{"compound": "triclinic C10H8N2S", "space_group": "No. 2", "system": "P = 3 GPa", "method": "r2SCAN+D3(BJ)", "remark": "doubtful: two programs disagree under rVV10", "orientationally averaged effective hole mass (harmonic average) [m₀]": 2.718}
{"compound": "monoclinic C2H12Ga2N2", "space_group": "No. 14", "system": "shear strain of +0.75% between the [001] and [010] directions", "method": "r2SCAN+D3(BJ)", "remark": "doubtful", "orientationally averaged effective hole mass (harmonic average) [m₀]": 3.606}
{"compound": "monoclinic Na2Li2HfS2O2", "space_group": "No. 12", "method": "DFT (r2SCAN)", "orientationally averaged effective hole mass (harmonic average) [m₀]": 0.666}
{"compound": "tetragonal Na2BaNb2O7", "space_group": "No. 139", "method": "DFT (r2SCAN)", "orientationally averaged effective hole mass (harmonic average) [m₀]": 1.894}
{"compound": "rhombohedral CdAlSbSe", "space_group": "No. 160", "method": "DFT-PBEsol", "orientationally averaged effective hole mass (harmonic average) [m₀]": 0.151, "Hill-averaged shear modulus GH [GPa]": 22.07, "modulus of elasticity (Hill average) [GPa]": 58.00, "elastic stiffness c11 [GPa]": 85.61, "elastic stiffness c12 [GPa]": 35.97}
{"compound": "trigonal BaMnWO6", "space_group": "No. 149", "method": "vdW-DF-C09", "orientationally averaged effective hole mass (harmonic average) [m₀]": 1.709, "largest single-site spin moment (m_max) [Bohr magnetons]": 2.695}
{"compound": "Kr", "space_group": "P63/mmc", "system": "at 1.5 GPa", "method": "TASK", "orientationally averaged effective hole mass (harmonic average) [m₀]": 2.103}
{"compound": "KInI3", "space_group": "R3", "method": "TASK", "orientationally averaged effective hole mass (harmonic average) [m₀]": 0.936}
{"compound": "monoclinic C22H18B2", "space_group": "No. 14", "system": "P = 2 GPa", "method": "r2SCAN+D4", "orientationally averaged effective hole mass (harmonic average) [m₀]": 2.510}
{"compound": "Cs3Au2I", "space_group": "C2/c", "method": "DFT (r2SCAN)", "remark": "doubtful", "orientationally averaged effective hole mass (harmonic average) [m₀]": 1.409}
{"compound": "monoclinic AgGaSe2O8", "space_group": "No. 12", "system": "ε_[001] = +2.4%, uniaxial", "method": "DFT-PBEsol", "remark": "doubtful", "orientationally averaged effective hole mass (harmonic average) [m₀]": 3.322}
{"compound": "Cd3HgS4", "space_group": "Amm2", "method": "AM05", "orientationally averaged effective hole mass (harmonic average) [m₀]": 0.223}
{"compound": "orthorhombic C6H3I3", "space_group": "No. 19", "system": "P = 1.5 GPa", "method": "rev-vdW-DF2", "orientationally averaged effective hole mass (harmonic average) [m₀]": 1.294}
{"compound": "TiO2(B)", "system": "ε_[100] = +1%, uniaxial", "experimental value": "unstrained TiO2 (anatase, I41/amd): hole mass = 0.8 m_e", "method": "DFT-PBEsol", "remark": "doubtful", "orientationally averaged effective hole mass (harmonic average) [m₀]": 3.897}
{"compound": "rock-salt BaO", "method": "DFT-PBEsol", "orientationally averaged effective hole mass (harmonic average) [m₀]": 0.962}
{"compound": "monoclinic SnWO5", "space_group": "No. 5", "system": "ε_[010] = +2%, uniaxial", "method": "MS2", "orientationally averaged effective hole mass (harmonic average) [m₀]": 3.064}